First-principles data

Q: What does WC give for F6HgKNa (space group P312) (remark: doubtful: it includes the strain energy of another functional's geometry)?
A: The E_form is -1.73 eV/atom.

Q: What does SevenNet-0 (machine-learned potential) give for InPd2Zn (space group P4/mmm)?
A: The E_form is -0.53 eV/atom.